Computed values

| Crystal | Space group | Theory | Result |
|---|---|---|---|
| TmPtSn | P-62m | r²SCAN | absorption of a small sphere in water (400 to 700 nm) 13 μm²/μm³; absorption of a small sphere in water (700 to 1350 nm) 3.0 μm²/μm³ |
| monoclinic Ba8PdZn2 | C2/m, No. 12 | r²SCAN | formation energy -0.14 eV/atom |
| SrPuO2(SeO3)2 | P-1 | r²SCAN | hole mass (at 9° from c) 5.2 m_e; hole mass (at 9° from the normal to the bc plane) 7.4 m_e; hole mass (at 17° from b) 15 m_e |
| hexagonal BaCaGa2Si2 | P6_3/mmc, No. 194 | r²SCAN | field gradient Vzz (Ba) -3.14 ×10²¹ V/m²; field gradient's asymmetry (Ba) 0.00; quadrupole coupling size (Ba) 17.9 MHz; highest NQR line (Ba) 8.96 MHz; field gradient Vzz (Ca) 1.07 ×10²¹ V/m²; field gradient's asymmetry (Ca) 0.00 |